Sn2Ge6Se5Te3 (space group Pm) | rVV10 | calculated lowest direct bandgap: 0.588 eV
Co1 Mn1 Pd2 (space group Pmmm, no. 47) | WC | density of electronic states g(E) within roughly 0.2 eV on either side of the Fermi level: 0.842 states/eV per atom | average band velocity magnitude at EF: 3.051 10⁵ m/s | spin polarization near the Fermi level: -61.86 % | maximum spin magnetic moment on a single atom: 3.744 Bohr magnetons
ordered Cd0.75Zn0.25S0.5Se0.5 (space group Pm, no. 6) | GGA-PBE | hole effective mass (harmonic mean over directions): 0.233 m_0
O6 Sc1 Ti2 Y1 (space group R32, no. 155), at a pressure of 4.5 GPa | GGA-PBE | magnetization M: 0.2 μB/atom
MnMoP2 (space group P-3m1) | r²SCAN | density of electronic states g(E) within roughly 0.2 eV on either side of the Fermi level: 0.455 states/eV per atom | average band velocity magnitude at EF: 4.242 10⁵ m/s | spin polarization near the Fermi level: -1.28 % | maximum spin magnetic moment on a single atom: 2.264 Bohr magnetons
C2 Mo3 N4 Ti3 (space group P-3m1, no. 164) | GGA-PBEsol | atomic volume: 10 Å3/atom
InGaS2, sheet, on the lattice of InGaSe2 | LDA (remark: doubtful) | valence band maximum below the vacuum level: 6.2 eV
ordered PbS0.5Se0.5, free-standing 2D crystal | LDA (remark: doubtful) | valence band maximum below the vacuum level: 4.7 eV